First-principles data

r2SCAN+rVV10 predicts that the reaction O-H* + O-Ta(NMe2)4* → (O)2Ta(NMe2)3* + HNMe2 (later ligand exchange; following O-H* + Ta(NMe2)5 → O-Ta(NMe2)4* + HNMe2; the grafted Ta is bonded to one O and one OH of the surface) on amorphous Ta$_2$O$_5$ with 4.7 OH/nm² (in-plane supercell area 1.27 nm²) (remark: one patch of a glass that a learned potential made) has a R(H-N) in the transition-state geometry, new bond of 1.64 angstrom, a R(O-H) in the transition-state geometry, bond broken of 1.05 angstrom, a R(Ta-N) in the transition-state geometry, bond broken of 2.15 angstrom and a lower limit of the transition-state imaginary frequency of 56 1/cm.
r2SCAN+rVV10 predicts that the reaction Si-H* + Si(NMe2)4 → Si-Si(NMe2)3* + HNMe2 (ligand exchange on a hydrogen-ended surface) on Si(100)-2×1 slab with the dangling bond of every dimer atom saturated by one H (A$_{cell}$ = 1.18 nm²) (remark: the saddle covers only part of the step) has a saddle-point distance R(H···N) of the bond formed in the reaction of 1.02 angstrom, a silicon-silicon distance at the transition state for the bond the reaction forms of 2.65 angstrom, a saddle-point distance R(Si···H) of the bond broken in the reaction of 2.68 angstrom and a saddle-point distance R(Si···N) of the bond broken in the reaction of 2.38 angstrom.